Calculated properties

Compound  Space group  System  measured  Method  Remark  Result
tetragonal Ga4Mo2Sc  I4/mmm, No. 139  -  -  DFT (PBE)  -  density of states within about 0.2 eV of the Fermi energy 0.479 states/eV per atom
orthorhombic B4OsRu(1 1 0)  Pmm2, No. 25  12.2-Å-thick slab  -  DFT (PBE)  -  density of states within about 0.2 eV of the Fermi energy 0.299 states/eV per atom
orthorhombic GeIr(0 1 0)  Pnma, No. 62  5.3-Å-thick slab  -  DFT (PBEsol)  -  density of states within about 0.2 eV of the Fermi energy 0.440 states/eV per atom
rhombohedral NiSe2Zn(11-20)  R-3m, No. 166  3.6-Å-thick slab  -  DFT (r2SCAN)  -  density of states within about 0.2 eV of the Fermi energy 0.952 states/eV per atom
marcasite-type nickel diarsenide  -  -  -  DFT (LDA)  doubtful  density of states within about 0.2 eV of the Fermi energy 0.365 states/eV per atom
CoPd2Ni  Pmmm  (110) surface, 6.4 Å film  -  DFT (LDA)  -  density of states within about 0.2 eV of the Fermi energy 1.422 states/eV per atom; spin polarization near the Fermi level -69.02 %
tetragonal CuFe2Ni(1 1 0)  P4/mmm, No. 123  3.6-Å-thick slab  -  DFT (LDA)  -  density of states within about 0.2 eV of the Fermi energy 0.990 states/eV per atom; spin polarization near the Fermi level -70.66 %; largest local magnetic moment (spin contribution) 3.016 μ_B
orthorhombic O4TiV  Cmmm, No. 65  -  -  DFT (PBEsol)  -  density of states within about 0.2 eV of the Fermi energy 0.461 states/eV per atom; spin polarization near the Fermi level 97.40 %; largest local magnetic moment (spin contribution) 0.735 μ_B
orthorhombic Ge2HfPt  Pmn2_1, No. 31  -  -  DFT (r2SCAN)  -  density of states within about 0.2 eV of the Fermi energy 0.337 states/eV per atom
tetragonal Ni3Pd2(1 1 0)  I4/mmm, No. 139  7.6-Å-thick slab  -  DFT (PBE)  -  density of states within about 0.2 eV of the Fermi energy 1.722 states/eV per atom; spin polarization near the Fermi level -77.01 %; largest local magnetic moment (spin contribution) 0.838 μ_B
monoclinic B8FeMn  P2/m, No. 10  -  -  DFT (LDA)  doubtful  density of states within about 0.2 eV of the Fermi energy 0.214 states/eV per atom; spin polarization near the Fermi level -6.84 %
Fe4Ni  Fmmm  (010) surface, 3.9 Å film  -  DFT (PBEsol)  -  density of states within about 0.2 eV of the Fermi energy 1.211 states/eV per atom; spin polarization near the Fermi level -59.13 %; largest local magnetic moment (spin contribution) 2.674 μ_B
monoclinic Cu3Ni2(1 0 0)  C2/m, No. 12  10.8-Å-thick slab  -  r2SCAN+rVV10  -  density of states within about 0.2 eV of the Fermi energy 1.035 states/eV per atom
TaWS4  Pm  sheet, 1 layer  -  rev-vdW-DF2  -  density of states within about 0.2 eV of the Fermi energy 0.462 states/eV per atom
B20 MnSi  P213  -  ordered moment 0.4 μB (B20, for Mn, approximate, low-temperature helical phase)  BLYP  -  density of states within about 0.2 eV of the Fermi energy 0.665 states/eV per atom; spin polarization near the Fermi level -39.73 %; largest local magnetic moment (spin contribution) 0.944 μ_B
trigonal FeMnNi(11-20)  P3m1, No. 156  6.1-Å-thick slab  -  DFT (r2SCAN)  doubtful: a missing or small moment may come from starting with too little spin, or none  density of states within about 0.2 eV of the Fermi energy 1.453 states/eV per atom
molybdenum monocarbide (MoC)  -  (11-20)-oriented film, thickness of about 7 Å, with substitution of the outermost C by Ge  -  DFT (r2SCAN)  -  density of states within about 0.2 eV of the Fermi energy 0.580 states/eV per atom
monoclinic Al2Cu  P2/m, No. 10  -  -  DFT (r2SCAN)  -  density of states within about 0.2 eV of the Fermi energy 0.273 states/eV per atom
copper (Cu)  -  (1 1 1) slab, 12.6-Å-thick slab  -  DFT (PBE)  -  density of states within about 0.2 eV of the Fermi energy 0.322 states/eV per atom
TaGe2  -  (0001) film, about 9 Å thick, with Si for the outermost Ge  -  DFT (PBEsol)  -  density of states within about 0.2 eV of the Fermi energy 0.652 states/eV per atom
cubic zirconium dodecaboride (ZrB12)  Fm-3m, No. 225  (0 0 1) slab, 7.4-Å-thick slab  -  DFT (r2SCAN)  -  density of states within about 0.2 eV of the Fermi energy 0.203 states/eV per atom
rhombohedral GaSeTeTl  R3m, No. 160  2D sheet, 3-layer-thick film  -  PBE+D3(BJ)  -  density of states within about 0.2 eV of the Fermi energy 0.092 states/eV per atom
Fe2PtNi  Pmmm  (110) surface, 6.4 Å film  -  WC  -  density of states within about 0.2 eV of the Fermi energy 0.866 states/eV per atom; spin polarization near the Fermi level -61.36 %; largest local magnetic moment (spin contribution) 2.988 μ_B
W3MoSTe7  Pm  sheet, 1 layer  -  PBE+D3(BJ)  -  density of states within about 0.2 eV of the Fermi energy 0.264 states/eV per atom